Simulation summary

The H–O complex (H_i–O_i) in alpha-quartz SiO2 (charge +1, C1 symmetry, local vibrational mode: the 2nd highest of 3, a bend or wag of H across its bond to O) was studied in r²SCAN, where its fractional contribution of the defect's hydrogen atom to the kinetic energy of the mode equals 0.93, its fractional contribution of the defect's oxygen atom to the kinetic energy of the mode equals 0.03, its fractional contribution to the kinetic energy of the mode from one oxygen atom located 1.46 Å from the defect oxygen equals 0.02 and its angle of the mode eigenvector to the crystallographic c axis at the defect's hydrogen atom equals 59 degrees. The H–N complex (H_i–N_i) in m-HfO2 (charge +2, C1 symmetry, local vibrational mode: the 4th highest of 4) was studied in r²SCAN (remark: the structure may be metastable in r2SCAN), where its fractional contribution of the defect's nitrogen atom to the kinetic energy of the mode equals 0.58, its modal KE fraction (O neighbour, 1.43 Å from defect N) equals 0.21 and its modal KE fraction (O neighbour, 1.44 Å from defect N) equals 0.18. The C–N complex (C_i–N_i) in Si-I (charge 0, Cs symmetry, local vibrational mode: the 6th highest of 6, mostly of atoms other than the defect's N and C) was studied in r²SCAN, where its fractional contribution of the defect's carbon atom to the kinetic energy of the mode equals 0.02 and its fractional contribution of the defect's nitrogen atom to the kinetic energy of the mode equals 0.02. Within r²SCAN, interstitial C next to interstitial H in 4H-SiC (P63mc) (4H polytype, charge 0, Cs symmetry, local vibrational mode: the 5th highest of 7, mostly of atoms other than the defect's H and C) is found to have a fractional contribution to the mode kinetic energy from one C neighbor 1.40 Å from the defect's C of 0.69, a normalised kinetic energy distribution (KED) weight of the Si atom contributing more to the mode out of 2 nearby of 0.09, a normalised kinetic energy distribution (KED) weight of the Si atom contributing less to the mode out of 2 nearby of 0.08, a fractional contribution of the defect's hydrogen atom to the kinetic energy of the mode of 0.06 and a fractional contribution of the defect's carbon atom to the kinetic energy of the mode of 0.04. Within r²SCAN, N on Si's site in β-Si3N4 (P63/m) (charge 0, C1 symmetry, local vibrational mode: the 2nd highest of 3 found about its light atoms, in a phonon gap) (remark: further local modes may be missing) is found to have a fractional contribution to the mode kinetic energy from the greater contributor of 2 nitrogen atoms 1.46 Å from the defect's nitrogen of 0.40, a fractional contribution of the defect's nitrogen atom to the kinetic energy of the mode of 0.15, a mode KE fraction on an N neighbour at 1.46 Å from the defect N (lower value of 2 such neighbours) of 0.05, a kinetic energy distribution (KED) fraction for one silicon atom in the vicinity of the defect of 0.04, a kinetic energy distribution (KED) fraction for one nitrogen atom in the vicinity of the defect of 0.04 and a fractional contribution to the kinetic energy of the mode from one nitrogen atom located 1.44 Å from the defect nitrogen of 0.04. The Li–Li complex (Li_Ga–Li_i) in hexagonal GaN (charge -1, Cs symmetry, local vibrational mode: the 5th highest of 9 found about its light atoms, in a phonon gap) was studied in r²SCAN (remark: further local modes may be missing), where its modal KE fraction on the defect Li with the larger d_min(Li–N) equals 0.42, its modal KE fraction (N neighbour, 2.07 Å from defect Li) equals 0.14, its modal KE fraction (N neighbour, 2.06 Å from defect Li) equals 0.12, its kinetic energy fraction of the mode localized on a Ga neighbor at 2.32 Å from the defect Li equals 0.05, its kinetic energy fraction of the mode localized on a Ga neighbor at 2.33 Å from the defect Li equals 0.05 and its modal KE fraction (N neighbour, 2.36 Å from defect Li) equals 0.02.